Computed values

wurtzite ZnO (P63mc, hexagonal) (+2.4% isotropic strain within the (0001) plane) was studied in PET-MAD-S 1.6 (machine-learned potential), where its strain-induced change in total energy equals 9.160 meV/atom and its average of the two in-plane principal stresses (tension taken as positive) equals 5.069 GPa.
Within SevenNet-0 (machine-learned potential), ordered Ga0.5Al0.5P (P-4m2, tetragonal) (+2% isotropic strain within the (001) plane) is found to have a strain-induced change in total energy of 5.034 meV/atom and an average of the two in-plane principal stresses (tension taken as positive) of 1.970 GPa.
Within PET-MAD-S 1.6 (machine-learned potential), In2Au (Fm-3m, cubic) (+2% isotropic strain within the (111) plane) is found to have a strain-induced change in total energy of 4.277 meV/atom and an average of the two in-plane principal stresses (tension taken as positive) of 1.468 GPa.
Within PET-OMAD-S (machine-learned potential), B1 BaS (+2% equibiaxial strain in (001), other strain components zero) is found to have a strain-induced change in total energy of 8.674 meV/atom and an average of the two in-plane principal stresses (tension taken as positive) of 2.026 GPa.
Within GFN1-xTB (tight binding), Al2PAs (P3m1) (+1.2% biaxial strain in the (11-20) plane) is found to have a strain-induced change in total energy of 2.512 meV/atom and an average of the two in-plane principal stresses (tension taken as positive) of 1.553 GPa.
Within r²SCAN, griceite (LiF) (ε_[001] = +1%, uniaxial) is found to have a strain-induced change in total energy of 0.191 meV/atom and an axial stress under uniaxial loading (tensile positive) of 1.181 GPa.
Within PET-OMat-S (machine-learned potential), fcc Pd (-3% equibiaxial strain in (001), other strain components zero) is found to have a strain-induced change in total energy of 31.07 meV/atom and an average of the two in-plane principal stresses (tension taken as positive) of -11.83 GPa.
Within PET-OMAD-S (machine-learned potential), Ti (P6/mmm) (-1% uniaxial strain along [1-100]) is found to have a strain-induced change in total energy of 0.876 meV/atom and an axial stress under uniaxial loading (tensile positive) of -1.650 GPa.